Within r²SCAN, a (010) slab of Au3In2Sn (around 8 Å in thickness, indices relative to the ordered structure's axes, outermost In exchanged for Bi) is found to have an E_vac − EF of 4.19 eV.
A neutral Cr-on-W antisite (site 2 of 3) in W3CrCN3 (P3m1) (32-atom cell, from the pure elements) was studied in PET-OMat-S (machine-learned potential), where its formation enthalpy equals -0.25 eV.
ordered InP0.2As0.8(100) surface (Imm2, no. 44) (thickness t = 4.3 Å) was studied in r²SCAN, where its EA equals 3.47 eV.
CsIBr2 (R-3m) was studied in HSE06, where its volume equals 42.6 Å³/atom.
In6AlAs6Sb (R3m, no. 160) was studied in HSE06, where its ΔHf equals -0.34 eV atom⁻¹.
HfRuNiSi2(100) surface (I-4m2, no. 119) (thickness t = 7.6 Å) was studied in TM, where its computed E_gap equals 0.00 eV.
Within r²SCAN, a Bi dopant on a Ti site (Bi_Ti) in MgTiF6 (P-31c, no. 163) (site fraction 1/6) is found to have a unit-cell edge length a of 4.968 angstrom, a unit-cell parameter c of 9.227 angstrom, a ⟨dNN⟩ (dopant site, 6-fold coordination) of 2.133 angstrom and a relative variation of the volume per atom of 2.578 %.
An Ir dopant on a Si site (Ir_Si) in Ba3SiO5 (I4/mcm, no. 140) (site fraction 1/4) was studied in HSE06, where its unit-cell edge length a equals 7.258 angstrom, its unit-cell parameter c equals 11.66 angstrom, its ⟨dNN⟩ (dopant site, 4-fold coordination) equals 1.884 angstrom and its relative variation of the volume per atom equals 2.410 %.
A neutral single vacancy (V_P) (site 1 of 4) in P (Amm2, no. 38) (24 atoms/cell) was studied in r²SCAN+D3(BJ), where its average nearest-neighbor outward relaxation at the defect site equals -0.102 angstrom and its max. displacement of host atoms equals 0.102 angstrom.
Within r²SCAN, Rh2B (Pnma, no. 62) is found to have a volume of 11.5 Å³/atom.
BeCdSe2 (Pmn21, no. 31) was studied in PET-MAD-S 1.6 (machine-learned potential), where its incompressibility equals 58 GPa.
Within PBEsol+D3(BJ), a neutral Ba-on-Cd antisite (Ba_Cd) in Ba2CdH6 (I4/mmm, no. 139) (36 atoms per supercell, pure elements as reference) (remark: doubtful: it includes the strain energy of another functional's geometry) is found to have a formation enthalpy of 0.48 eV.